Calculated properties

[DFT-PBEsol] monoclinic Sr₄GeSeBr₂ (space group P2/m, #10): lowest ω_opt(Γ) (< 0 if imaginary) = 51.00 1/cm, 589 nm reflectivity = 27.54 %, 589 nm refractive index = 2.696, absorption index k at 589 nm = 1.106, 193 nm refractive index = 1.929, absorption index k at 193 nm = 1.184
[HSE06+D3] C6H2Cl2O4 (space group P21/c), -2% biaxial strain in the (001) plane: calculated minimum direct band gap = 2.011 eV, E_strain = 1.044 meV per atom, mean in-plane stress (negative in compression) = -0.462 GPa
[rVV10] triclinic C₆H₈B₂Se₄ (space group P1̄, #2): volume = 14 Å³/atom
[DFT-r2SCAN] tetragonal Mo₂Si₃ (space group P4̄c2, #116): volume = 15 Å³/atom